Computed values

Q: What does HSE06 give for a Ca atom occupying an Al lattice site (CaAl) in w-aluminum nitride?
A: The d_min(Ca–N), q = +1 is 2.15 angstrom, the off-center distance of the Ca dopant, charge state +1 is 0.15 angstrom, the d_min(Ca–N), q = 0 is 2.16 angstrom, the off-center distance of the Ca dopant, charge state 0 is 0.14 angstrom, the d_min(Ca–N), q = -1 is 2.17 angstrom and the off-center distance of the Ca dopant, charge state -1 is 0.05 angstrom.

Q: What does r²SCAN give for a Ca atom occupying a Ga lattice site (CaGa) in alpha-gallium nitride?
A: The d_min(Ca–N), q = 0 is 2.20 angstrom, the off-center distance of the Ca dopant, charge state 0 is 0.16 angstrom, the d_min(Ca–N), q = -1 is 2.20 angstrom and the off-center distance of the Ca dopant, charge state -1 is 0.02 angstrom.

Q: What does r²SCAN give for a Ca atom occupying a Si lattice site (CaSi) in beta-silicon nitride?
A: The d_min(Ca–N), q = 0 is 2.24 angstrom, the off-center distance of the Ca dopant, charge state 0 is 2.25 angstrom, the d_min(Ca–N), q = -1 is 2.26 angstrom, the off-center distance of the Ca dopant, charge state -1 is 2.13 angstrom, the d_min(Ca–N), q = -2 is 2.12 angstrom and the off-center distance of the Ca dopant, charge state -2 is 0.19 angstrom.